[r²SCAN] VKCs2Cl6 in #225, Mn_V center, 1-in-4 replacement (remark: doubtful: the average over energy may be far from the value at the Fermi level itself, and can even change the other way): density of states within about 0.4 eV of the Fermi level = 0.318 states/eV per atom
[r²SCAN] Al11NbTi4 in #99, Ta_Nb center, 1-in-4 replacement: density of states within about 0.4 eV of the Fermi level = 0.398 states/eV per atom
[GGA-PBEsol] L12 FePt3 in Pm-3m (remark: not the ground state): density of states within about 0.4 eV of the Fermi level = 1.102 states/eV per atom, spin polarisation near the Fermi level = -40.78 %, largest spin moment on one atom = 3.197 μB [experiment: ordered moment = 3.3 μB (Cu3Au type, for Fe, atomically ordered, neutron diffraction)]
[BEEF-vdW] Fe3Pt5CoNi in Pm: density of states within about 0.4 eV of the Fermi level = 0.905 states/eV per atom, spin polarisation near the Fermi level = -52.64 %, largest spin moment on one atom = 3.072 μB, energy of mixing from Fe3Pt5Ni2 and Fe3Pt5Co2 in the P2/m structure = 1.161 meV/atom
[r²SCAN] C15 Cr2Ti, As_Cr center, 1-in-16 replacement (remark: doubtful: the average over energy may be far from the value at the Fermi level itself, and can even change the other way): density of states within about 0.4 eV of the Fermi level = 0.711 states/eV per atom
[HISS] In2Al2N3P in P3m1: density of states within about 0.4 eV of the Fermi level = 0.082 states/eV per atom
[GGA-PBEsol] ordered Ge1.5Sn1.5Pb in #5: density of states within about 0.4 eV of the Fermi level = 0.160 states/eV per atom
[GGA-PBEsol] NbS in P-3m1, I substituting for S, 1 in 18: density of states within about 0.4 eV of the Fermi level = 0.623 states/eV per atom
[GGA-PBEsol] Si3CGe2 in P3m1, Sn substituting for Ge (site 1 of 2), 1 in 8: density of states within about 0.4 eV of the Fermi level = 0.169 states/eV per atom
[HSE12s+SOC] Ti6GaSi in P-6m2, neutral Ti vacancy (site 2 of 2), 24-atom cell: density of states within about 0.4 eV of the Fermi level = 0.664 states/eV per atom
[HSE] Ta4LaO12 in #229: density of states within about 0.4 eV of the Fermi level = 0.269 states/eV per atom
[HSE] Sr4Pd5Zn3 in P-6m2, neutral Ar interstitial, 36-atom cell: density of states within about 0.4 eV of the Fermi level = 0.310 states/eV per atom
[HSE] Fe5Si3 in #193, Sb_Fe center (15-fold site), 1-in-20 replacement: density of states within about 0.4 eV of the Fermi level = 0.240 states/eV per atom, spin polarisation near the Fermi level = -31.16 %, largest spin moment on one atom = 2.712 μB
[GGA-PBEsol] Ga2V3TaC2 in #156, Fe_V center (site 1 of 3), Fe doping level: 8.33%: density of states within about 0.4 eV of the Fermi level = 0.573 states/eV per atom, spin polarisation near the Fermi level = -0.86 %, largest spin moment on one atom = 1.132 μB
[HSE03] GaIr2Ti in #123: density of states within about 0.4 eV of the Fermi level = 0.328 states/eV per atom
[HSE] TaMoFe4 in P-3m1: density of states within about 0.4 eV of the Fermi level = 0.447 states/eV per atom, spin polarisation near the Fermi level = 26.91 %, largest spin moment on one atom = 2.979 μB
[r²SCAN+rVV10+SOC] BiCuSr in #187, Te_Bi center, 1-in-8 replacement: density of states within about 0.4 eV of the Fermi level = 0.262 states/eV per atom
[BEEF-vdW] SnGa3Ag12 in #123 (remark: doubtful): density of states within about 0.4 eV of the Fermi level = 0.348 states/eV per atom
[HSE] Ti4Mo4C3N5 in P3m1: density of states within about 0.4 eV of the Fermi level = 0.361 states/eV per atom
[HSE] luzonite Cu3AsS4, Pb_Cu center (site 1 of 2), 1-in-15 replacement: density of states within about 0.4 eV of the Fermi level = 0.139 states/eV per atom
[GGA-PBEsol] In2Ag5Au in #55: density of states within about 0.4 eV of the Fermi level = 0.284 states/eV per atom
[SCAN+rVV10] Ga4NAs3 in #38, neutral V_As center (site 2 of 2), calculated in a cell of 32 atoms: density of states within about 0.4 eV of the Fermi level = 0.096 states/eV per atom
[r²SCAN] Nb7Rh in R-3m, neutral Nb vacancy (site 1 of 3), 32-atom cell: density of states within about 0.4 eV of the Fermi level = 0.931 states/eV per atom
[r²SCAN] BiAuAg2Ca4 in #166: density of states within about 0.4 eV of the Fermi level = 0.496 states/eV per atom, shear modulus (Hill average) = 18.75 GPa, Young's modulus (Hill average) = 48.75 GPa, elastic constant C11 = 76.07 GPa, elastic constant C12 = 32.49 GPa, elastic constant C13 = 28.08 GPa
[HSEsol] InNb2 in #11 (remark: doubtful: the average over energy may be far from the value at the Fermi level itself, and can even change the other way): density of states within about 0.4 eV of the Fermi level = 0.482 states/eV per atom
[r²SCAN] Mn2CrSi in #123, neutral V_Cr center, calculated in a cell of 32 atoms (remark: doubtful: the cells may be in different spin or electronic states, so their differences needn't come from the stated change): density of states within about 0.4 eV of the Fermi level = 0.618 states/eV per atom, net spin moment of the cell = 5.065 μB
[HSE] BaMgAuAg in R3m, neutral Mg-on-Au antisite, 32-atom cell: density of states within about 0.4 eV of the Fermi level = 0.435 states/eV per atom
[DFT-LDA] Ti4Si2CN in #164: density of states within about 0.4 eV of the Fermi level = 0.420 states/eV per atom
[GGA-PBEsol] Sr4Cu4Si7Ge in Cm: density of states within about 0.4 eV of the Fermi level = 0.352 states/eV per atom, energy of mixing from SrCuSi2 and SrCuGe2 in the Cmcm structure = -0.728 meV/atom
[SG4] Ti3ZrHfN5 in #107, neutral V_Ti center (site 1 of 3), calculated in a cell of 50 atoms: density of states within about 0.4 eV of the Fermi level = 0.377 states/eV per atom
[r²SCAN] Ru5Y6Mg in #12, Fe_Ru center (site 3 of 3), 1-in-10 replacement (remark: doubtful): density of states within about 0.4 eV of the Fermi level = 0.555 states/eV per atom, spin polarisation near the Fermi level = -8.07 %
[HISS] IrLi8O6 in #148, P_O center, P doping level: 16.7%: density of states within about 0.4 eV of the Fermi level = 0.000 states/eV per atom, net spin moment of the cell = 2 μB, largest spin moment on one atom = 0.637 μB